ReW3 (space group Pm-3n)
functional: r2SCAN
net moment: 0.0 μB/atom

Sn3Na (space group I4132)
functional: r2SCAN
net moment: 0.0 μB/atom

Ti4MgN2 (space group R-3m)
functional: r2SCAN
net moment: 0.0 μB/atom

Sc2Co5O12 (space group P-1)
functional: PBE
net moment: 0.0 μB/atom

BaS (space group Cmcm)
functional: r²SCAN+rVV10
net moment: 0.0 μB/atom

Nb4OsN3H2 (space group P-6m2)
functional: r2SCAN
net moment: 0.0 μB/atom

ZnEuNaO3 (space group P63mc)
functional: r2SCAN
remark: the magnetic order is undecided
net moment: 1.0 μB/atom

Nb5GeB2 (space group I4/mcm)
functional: r2SCAN
net moment: 0.0 μB/atom

CaRbI3 (space group Pnma)
functional: r²SCAN+rVV10
net moment: 0.0 μB/atom

Mn2BeN2 (space group I4/mmm)
functional: r2SCAN
net moment: 0.0 μB/atom

NaMgSO4F (space group C2/c)
functional: r2SCAN
net moment: 0.0 μB/atom

Sr3VHO4 (space group Pmmm)
functional: r2SCAN
net moment: 0.0 μB/atom